K$_{2}$MgSnSe$_{4}$ (I$\bar{4}$2m) / r2SCAN+rVV10 / closest Sn–Se contact distance 2.55 angstrom / closest Mg–Se contact distance 2.62 angstrom / closest K–Se contact distance 3.41 angstrom
PdUSe$_{6}$ (P$\bar{1}$) / r2SCAN+rVV10 / distance between nearest selenium atoms 2.31 angstrom / closest Pd–Se contact distance 2.50 angstrom / closest U–Se contact distance 2.74 angstrom
Fe$_{2}$Rh$_{3}$ (C2/m) / r2SCAN / closest Fe–Rh contact distance 2.57 angstrom
La$_{2}$IrGa$_{2}$ (C2/m) / r2SCAN / distance between nearest gallium atoms 2.49 angstrom / closest Ir–Ga contact distance 2.54 angstrom / closest La–Ir contact distance 2.94 angstrom
TlAg2MnS4 (I-42m) / r2SCAN / closest Mn–S contact distance 2.15 angstrom / closest Ag–S contact distance 2.53 angstrom / closest Tl–S contact distance 2.98 angstrom
Y$_{2}$AgSn$_{3}$ (Fmmm) / r2SCAN / closest Ag–Sn contact distance 2.74 angstrom / closest Y–Sn contact distance 3.24 angstrom
CsCl-type ErCd / r2SCAN / closest Er–Cd contact distance 3.19 angstrom
Sc$_{5}$Ga$_{2}$Sn$_{2}$ (Cmce) / r2SCAN / distance between nearest gallium atoms 2.59 angstrom / closest Sc–Ga contact distance 2.84 angstrom / closest Sc–Sn contact distance 2.93 angstrom
ZrCo$_{2}$Pt (P4/mmm) / r2SCAN / distance between nearest cobalt atoms 2.72 angstrom / closest Zr–Pt contact distance 2.72 angstrom
CoTa$_{3}$S$_{6}$ (P6$_{3}$22) / r2SCAN / closest Co–S contact distance 2.41 angstrom / closest Ta–S contact distance 2.47 angstrom
NaLi$_{3}$Pa$_{2}$Se$_{6}$ (C2/m) / r2SCAN / closest Li–Se contact distance 2.68 angstrom / closest Pa–Se contact distance 2.71 angstrom / closest Na–Se contact distance 2.97 angstrom
LaZnFeSnO$_{6}$ (Pc) / r2SCAN+U / closest Fe–O contact distance 1.89 angstrom / closest Zn–O contact distance 1.96 angstrom / closest Sn–O contact distance 2.01 angstrom / closest La–O contact distance 2.34 angstrom
Fr$_{6}$BaF$_{8}$ (Fm$\bar{3}$m) / r2SCAN / closest Ba–F contact distance 2.59 angstrom / closest Fr–F contact distance 3.07 angstrom
Y$_{6}$AuSb$_{2}$ (P$\bar{6}$2m) / r2SCAN+rVV10 / closest Y–Au contact distance 2.93 angstrom / closest Y–Sb contact distance 3.18 angstrom
Mn5VCl12 (C2/m) / r2SCAN+U+rVV10 / closest V–Cl contact distance 2.50 angstrom / closest Mn–Cl contact distance 2.54 angstrom
t-barium tetrafluorostannate / r2SCAN+rVV10 / closest Sn–F contact distance 2.07 angstrom / closest Ba–F contact distance 2.61 angstrom
LaY$_{3}$Ru (P$\bar{1}$) / r2SCAN / closest La–Ru contact distance 2.55 angstrom / closest Y–Ru contact distance 2.80 angstrom
LaIn$_{2}$Pb (P4/mmm) / r2SCAN / distance between nearest indium atoms 3.37 angstrom / closest La–Pb contact distance 3.37 angstrom
Mn$_{2}$PaO$_{6}$ (I4/mmm) / r2SCAN+U / closest Mn–O contact distance 1.85 angstrom / closest Pa–O contact distance 2.32 angstrom
NH$_{4}$(H$_{2}$O$_{2}$)F (Pnma) / r2SCAN+rVV10 / closest H–O contact distance 1.00 angstrom / closest N–H contact distance 1.03 angstrom / closest H–F contact distance 1.53 angstrom
Mn6AlGe (P4/mmm) / r2SCAN / closest Mn–Al contact distance 2.65 angstrom / closest Mn–Ge contact distance 2.65 angstrom / distance between nearest manganese atoms 2.65 angstrom
C$_{13}$H$_{18}$N$_{4}$S (P$\bar{1}$) / r2SCAN+rVV10 / closest C–H contact distance 1.09 angstrom / distance between nearest nitrogen atoms 1.27 angstrom / closest C–N contact distance 1.36 angstrom / distance between nearest carbon atoms 1.39 angstrom / closest C–S contact distance 1.66 angstrom
LaBi$_{2}$ (Cmcm) / r2SCAN+rVV10 / distance between nearest bismuth atoms 3.28 angstrom / closest La–Bi contact distance 3.34 angstrom
Sc6NiZn5 (Cmmm) / r2SCAN / closest Sc–Ni contact distance 2.78 angstrom / closest Sc–Zn contact distance 2.82 angstrom